DFT results

Calculations on antimony substituting for sulfur ($\mathrm{Sb_{S}}$) in HfSTe in P$\bar{6}$m2, No. 187 (1 in 8) with vdW-DF2 (remark: doubtful: it includes the strain energy of another functional's geometry) yield a substitutional energy of 2.08 eV.
Calculations on Ti substituting for In in YScInN3 in Imm2 (1 in 9) with r2SCAN meta-GGA yield a substitutional energy of -3.09 eV.
Calculations on mercury substituting for zinc ($\mathrm{Hg_{Zn}}$) (site 2 of 2) in Zn$_2$CdS$_3$ in R3, No. 146 (1 in 8) with DFT (PBE) yield a substitutional energy of 1.44 eV.
Calculations on zirconium substituting for tantalum ($\mathrm{Zr_{Ta}}$) in CsCl-type MoTa (1 in 16) with DFT (PBEsol) yield a substitutional energy of 0.59 eV.